Calculated properties

Within LAK on r2SCAN geometries, an In atom (bonded to 5 O at 2.09 to 2.20 Å) in amorphous multicomponent oxide with In, Ga and Zn cations in a mole ratio of 3:1:1 (quenched sample no. 6, free of defects) (remark: such values missed their lab check, which had only other elements; a learned potential made the glass) is found to have a quadrupole coupling C_Q of ¹¹⁵In of 298 MHz.

Within rev-vdW-DF2, the band of the O-H stretch of hydrogen-bonded OH bonded to Hf and Si (one mode per cell) at the reacting site before the step O-HfI3* + H2O → O-HfI2(OH)* + HI (earlier: HfI4 binds at O-H and loses I as HI) on α-cristobalite SiO2(101) with 4.9 single silanols per nm² (1.6 nm² cell) (remark: such values missed their lab check in r2SCAN+rVV10) is found to have a harmonic wavenumber of 3341 cm-1.

Within PBEsol ΔSCF on HSE06 geometries, an O atom (bonded to 3 Hf at 2.05 to 2.20 Å; 3.4 Å from the defect's centre; 1.9 Å into the amorphous HfO2 from the interface) at a Ge dangling bond (backed by three Ge) (charge -1; 0.2 Å into the Ge from the interface) in a stack of HfO₂ on (001)-oriented Ge (remark: atoms' shifts narrowly missed their lab check; one small model of the interface; includes a wider rearrangement of the stack) is found to have a core-level O 1s binding-energy shift (relative to the same atom without the defect) of 0.18 eV, an initial-state part of the O 1s shift (relative to the same atom without the defect) of 0.20 eV and a final-state (screening) part of the O 1s shift (relative to the same atom without the defect) of -0.02 eV.

Within r2SCAN+rVV10, the reaction Si-Si + HBr → Si-Br + H-Si of one molecule with one Si-Si bond in SiOₓ (amorphous, x = 1.75, cell formula Si₄₀O₇₀) (at one 2.37 Å bond picked for a low transition state, with the attacked Si bonded to 3 O and 1 Si, and the leaving Si to 3 O and 1 Si at angles of 107°, 110° and 112° to the bond, at the transition state) (remark: the glass is a bond-switching model; other bonds change too) is found to have a Bader charge of the attacked Si of 3.02 e, a Bader charge of the leaving Si of 2.85 e, a Bader charge of the molecule's Br of -0.45 e and a Bader charge of the transferred H of -0.55 e.

A surface W atom (bonded to 10 W, and to N of the adsorbate; 0.1 Å above the adsorbate-free surface's top heavy atom; one of 2 alike) beside the adsorbed product of the step SiH3(NiPr2) → SiH3* + NiPr2* on adsorbate-free W (110) facet (θ = 0.88 nm⁻²) was studied in RPBE ΔSCF on r2SCAN+rVV10 geometries (remark: its lab check passed, but had no case like this; the product may have lower forms), where its core-level W 4f7/2 binding energy (from the Fermi level, calibrated to one measured line) equals 31.24 eV and its core-level W 4f7/2 binding-energy shift (relative to the substrate's own line) equals -0.16 eV.

Within LC-ωPBE-D3(BJ)/SMD//B3LYP-D4, the aqueous cleavage of the Hf-N bond of Hf(NH2)3-NHHf(NH2)3 (a cluster model of a nitrogen-rich nitride of Hf) by HF2⁻ (3 additional explicit water molecules, 1 M etchant, pathway in which the metal first binds the incoming group) (remark: this method missed its lab check; the change with temperature is unreliable; the metal has fewer neighbors than in many solids, so may react far more easily than its film; the metal may hold too few waters; ωB97M-V's barriers on metals are below measured ones; forms with a further bridge, which can be much lower, were left out) is found to have a log10 of the Eyring rate per bond in s⁻¹ (80 °C, 1 mol/L of etchant) of 6.3.

A neutral In atom on Si's site in H-covered Si(001)-2×1 (2.36 nm² cell) was studied in r2SCAN+rVV10, where its Hirshfeld charge of the In atom (in the sixth atomic layer) equals 0.09 e, its Hirshfeld charge of the In atom (in the ninth atomic layer) equals 0.09 e and its Hirshfeld charge of the In atom (in the top atomic layer, without that site's H) equals 0.22 e.

an O vacancy near the interface of Al2O3 on In-terminated InAs(001) (0.4 Å into the amorphous Al2O3 from interface 1, the upper cation-terminated (001) face of InAs against Al2O3, total charge 0, reaction: the O vacancy + H2 → 2 H on its cations) was studied in r2SCAN+rVV10 + transition-state theory with a kT/h prefactor (remark: one path at one site in one model; the H2 is bound to the site; an end point may not be fully relaxed; may include a change elsewhere in the stack; not checked against measurements), where its log10 of the zero-point-corrected reverse rate per second (at 125 °C) equals 1.5 and its log10 of the zero-point-corrected reverse rate per second (at 400 °C) equals 6.4.

Rh(acac)3 adsorbed on Rh(211) precovered with 1.1 acac per nm² (1.78 nm² cell, acac: acetylacetonate) was studied in r2SCAN+rVV10//rev-vdW-DF2 (remark: the same calculation in rev-vdW-DF2 missed its lab check on clean surfaces; the slab's lower magnetic state isn't used), where its adsorption energy (negative if bound) equals -3.30 eV and its change in adsorption energy from the clean surface (positive if weaker) equals 0.19 eV.

Within optB88-vdW//rev-vdW-DF2, the reaction Ni(EtCp)2(g) + Si2H6(g) → NiSi2(s) + 2 cyclo[C(CHCH3)CHCHCHCH](g) + 4 H2(g) (remark: this method missed its lab check, putting depositions too far uphill) is found to have an electronic reaction energy of 0.13 eV, a reaction free energy with each gas at 1 bar (200 °C) of -2.56 eV, a reaction free energy with each gas at 1 bar (300 °C) of -3.03 eV and a reaction free energy with each gas at 1 bar (400 °C) of -3.52 eV.

The band of the antisymmetric Ge-H stretch of GeH3 bonded to Si (mixed with the antisymmetric Ge-H stretch of GeH3 bonded to Ge; 2 modes per cell) at the reacting site after the step Ge2H6(g) → GeH3* + GeH3* (at the two atoms of one dimer (bare Si and bare Ge)) on Si(001)-2×1 with adsorbed H on all spectator sites (2.4 nm² supercell) was studied in rev-vdW-DF2 (remark: not checked against measurements; the product may have lower forms), where its infrared intensity (per cell, field normal to the surface) equals 0.8 km/mol.

Within r2SCAN-D4/SMD//B3LYP-D4 with no outer waters, the aqueous conversion of [Pb(C2O4)(OH)(H2O)]⁻ (distorted seesaw, singlet, ligand bound by 2 carboxyl O) to [Pb(C2O4)(OH)]⁻ (trigonal pyramidal, singlet, ligand bound by 2 carboxyl O) (balanced by liquid water; ligand, in any protonation state: oxalate) (remark: not checked against measurements) is found to have a standard Gibbs energy change at 25 °C of -5.8 kJ/mol.

The P_N–Ca_Ga pair in wurtzite gallium nitride (charge +1, atom: Ca with 3 N at 2.22 to 2.25 Å and 1 P at 2.64 Å, part of the defect) was studied in PBEsol ΔSCF on r2SCAN geometries (remark: such values missed their lab check, which had only other elements), where its core-level Ca 2p binding-energy shift (relative to Ca on Ga's site at charge -1) equals 1.28 eV.

An O atom (neighbours Ga at 1.85 Å (which has 4 O), Zn at 1.99 Å (4 O), Zn at 2.00 Å (4 O), In at 2.44 Å (5 O); 1.94 Å from the defect) at an O vacancy (charge +2; the missing O was bonded to 1 In and 2 Zn; nearest metals Zn at 2.0 Å, In at 2.2 Å, Zn at 2.4 Å, Ga at 2.7 Å and Ga at 2.7 Å) in amorphous InGaZnO₄ was studied in HSE06 ΔSCF on r2SCAN geometries (remark: not checked against measurements; a learned potential made the glass; without the cell's charged background, about 0.2 eV higher per unit of positive charge), where its core-level O 1s binding-energy shift (relative to its element's mean in the defect-free film) equals 0.62 eV.

Within ωB97M-V/SMD//B3LYP-D4, the fourth transition state in the aqueous cleavage of the Si-N bond of SiF2-NH in the ring SiF2NH(SiH2NH)3 (a cluster model of silicon nitride) by F⁻ (3 further explicit waters, etchant at 1 mol/L, associative path; at this point: Si-N breaks) is found to have a Si-N Wiberg bond order (bond to the leaving group) of 0.08, an intrinsic atomic orbital charge on the central Si of 1.93 e and an intrinsic atomic orbital charge on the leaving N of -1.01 e.

An F atom (bonded to W; one of 6 alike) of intact adsorbed WF6 on amorphous Si2N2O with 1.7 NH2, 3.4 OH and 3.4 NH per nm² (coverage 0.85 per nm²) was studied in r2SCAN+rVV10 (remark: one small patch, and a learned potential made the glass; the surface is metastable, as it has a lower form; a bond of the surface opens), where its bond length F-W equals 1.87 Å and its height above the adsorbate-free surface's top heavy atom equals 1.4 Å.

An O atom (bonded to 2 In and 3 Zn; to 2 In and 2 Zn without the defect; 2.67 Å from the defect) at an O vacancy (charge 0; the missing O was bonded to 2 In and 2 Zn; nearest metals Zn at 1.7 Å, In at 1.8 Å, In at 2.1 Å, Zn at 2.3 Å and Zn at 3.0 Å) in amorphous In-Zn oxide (In:Zn = 1:1) was studied in HSE06 on r2SCAN geometries (remark: such values missed their lab check; a learned potential made the glass), where its quadrupole coupling C_Q of ¹⁷O equals -1.57 MHz.

an additional B atom in a-Ti₆₀Ni₄₀ (in one cell, at the most stable site, with nearby atoms Ni 1.97, Ni 2.08, Ni 2.13, Ti 2.25, Ti 2.30, Ti 2.31, Ti 2.36, Ti 2.43 Å away, without zero-point energy) was studied in DFT (r2SCAN) (remark: not checked against measurements; a learned potential made the glass), where its solution energy at the most stable site (per atom, from α-rhombohedral B) equals -1.14 eV.

solid Ca(C5Me5)2(thf)2 (molecular crystal, space group C2/c, Z = 4 in the primitive cell, hypothetical structure based on the Sr analogue) was studied in r2SCAN-D4//rev-vdW-DF2 (remark: the same calculation in rev-vdW-DF2 missed its lab check on differences between like compounds), where its static sublimation energy (no vibrations) equals 151.4 kJ/mol, its sublimation enthalpy at 298 K (estimated as the static energy minus 2RT) equals 146.5 kJ/mol and its D4 dispersion part of the static sublimation energy equals 94.9 kJ/mol.

Within binary-encounter-Bethe (BEB) theory on G0W0 levels//ωB97X-D3(BJ), gaseous Sn(CH2tBu)Cl3 (name: trichloro(neopentyl)tin) (remark: not checked against measurements) is found to have an electron-impact ionization rate coefficient (Maxwellian electrons, kT = 2 eV) of 4.4e-16 m³/s, an electron-impact ionization rate coefficient (Maxwellian electrons, kT = 3 eV) of 4.5e-15 m³/s, an electron-impact ionization rate coefficient (Maxwellian electrons, kT = 5 eV) of 3.4e-14 m³/s and an electron-impact ionization rate coefficient (Maxwellian electrons, kT = 10 eV) of 1.9e-13 m³/s.

Re_Al in sapphire (alumina) (charge +2, spin 1, about C1 symmetry, nucleus: O with 1 Re at 1.88 Å and 3 Al at 1.89 to 2.12 Å, 1.88 Å from the atom with the most spin) was studied in hybrid DFT (HSE06), where its principal ¹⁷O hyperfine value (smallest in size) equals 4.80 MHz, its principal ¹⁷O hyperfine value (middle in size) equals 6.06 MHz, its principal ¹⁷O hyperfine value (largest in size) equals -12.9 MHz and its core-polarization part of the isotropic ¹⁷O hyperfine coupling equals 3.44 MHz.

diffusion of magnesium in bulk ruthenium was studied in DFT (PBEsol) (remark: the same calculation in r2SCAN missed its lab check), where its migration barrier of the pair of substitutional Mg and a vacancy on Ru sites equals 2.43 eV.

Within r2SCAN ΔSCF on r2SCAN+rVV10 geometries, a Cl atom (bonded to 3 Mo of the surface; one of 3 alike) of reacted SiMeCl3 (split into CH3Si (on Mo) and 3 × Cl (on Mo)) on adsorbate-free Mo (110) facet (θ = 0.89 nm⁻²) (remark: its lab check passed, but had no case like this; other products may be lower) is found to have a core-level Cl 2p3/2 binding energy (from the Fermi level, calibrated to one measured line) of 199.48 eV.

Within LAK on r2SCAN geometries, an O atom (bonded to 4 In; 3.28 Å from the defect) at an O vacancy holding one H (charge +1; as H on metal; the missing O was bonded to 4 In; nearest metals In at 2.1 Å, In at 2.2 Å, In at 2.3 Å, In at 2.8 Å and In at 3.8 Å) in amorphous In-Ga-Zn oxide (In:Ga:Zn = 4:1:1) (remark: such values missed their lab check; a learned potential made the glass) is found to have a quadrupole coupling C_Q of ¹⁷O of -2.81 MHz.

Re (P63/mmc) (in shear on (10-10) along [-12-10], other stresses relaxed) was studied in DFT (PBEsol) (remark: in r2SCAN the structure is unstable, or nearly so, even before it's strained), where its true shear stress (at 1.4% shear strain) equals 2.55 GPa, its true shear stress (at 3.5% shear strain) equals 6.29 GPa, its true shear stress (at 7% shear strain) equals 11.4 GPa, its true shear stress (at 10.5% shear strain) equals 13.9 GPa, its true shear stress (at 14% shear strain) equals 15.9 GPa and its true shear stress (at 16.6% shear strain) equals 16.4 GPa.

Si₂H₆ adsorbed on Si-terminated PtSi(011) (b < a < c) precovered with 6.3 Cl nm⁻² (1.58 nm² surface supercell) was studied in RPBE//rev-vdW-DF2 (remark: the same calculation in rev-vdW-DF2 missed its lab check on clean surfaces), where its adsorption energy (negative if bound) equals 0.25 eV and its change in adsorption energy from the clean surface (positive if weaker) equals 0.03 eV.

The reaction H2O(g) → O(surface) + H2(g) on GaAs(110) + 13.3 O/nm² (adsorbed on the bare surface) (surface unit cell of 1.35 nm²) was studied in RPBE//r2SCAN+rVV10 (remark: r2SCAN+rVV10 missed its lab check on metals; a rebuilt layer, which a real surface needn't reach), where its mean reaction energy (from zero up to this coverage) equals 0.29 eV.

an extra F atom in amorphous Hf41Si11N48 (in one cell, at the most stable site, with nearby atoms Hf 2.07, Hf 2.18, N 2.77 Å away) was studied in DFT (r2SCAN) (remark: a most stable site has a host atom moved to another place, and a lower one may have been missed; a learned potential made the glass), where its Bader charge of F equals -0.82 e, its rough partial volume of F equals 5.2 Å³ and its largest displacement of a host atom (one of N) equals 2.49 Å.

Nb on Hf's site next to interstitial F in monoclinic HfO2 (P21/c) (charge -1, spin 1/2, about C1 symmetry, nucleus: Nb with 7 O at 2.02 to 2.35 Å and 1 F at 2.50 Å, part of the defect and with the most spin) was studied in hybrid DFT (HSE06) (remark: transition-metal guests' couplings missed their lab check; the orbital term is left out, and may be large), where its axial ⁹³Nb hyperfine coupling b (A∥ = a + 2b) equals -93.8 MHz.

Within PBEsol on rescaled RPBE geometries, Br trapped at a vacancy in cobalt (Co) (Fm3̄m) (ferromagnetic phase) (remark: not checked against measurements; the small cell strains the interstitial, raising its energy) is found to have a log10 of the vacancies per host atom needed to trap half of the Br (100 °C) of -72.7, a log10 of the vacancies per host atom needed to trap half of the Br (400 °C) of -40.3 and a log10 of the vacancies per host atom needed to trap half of the Br (800 °C) of -25.1.

the aqueous cleavage of the Si-O bond of SiH2(SiH3)-OH (a cluster model of silicon) by F⁻ (extra explicit waters: 3, etchant: 1 M, mechanism: associative) was studied in ωB97M-V/C-PCM//B3LYP-D4 (remark: this method missed its lab check; rough, as its top isn't a saddle), where its log10 of the Eyring rate per bond in s⁻¹ (25 °C, 1 mol/L of etchant) equals -3.6.

Within rev-vdW-DF2, the band of the O-H stretch of weakly hydrogen-bonded OH bonded to three Mg (2 modes per cell) at the reacting site after the step O-H* + Hf(NMe2)4 → O-Hf(NMe2)3* + HNMe2 on hydroxylated MgO(111) with 13.1 bridging OH groups per nm² (0.9 nm² supercell) (remark: such values missed their lab check in r2SCAN+rVV10; the product may have lower forms) is found to have a harmonic wavenumber (intensity-weighted mean) of 3768 cm-1.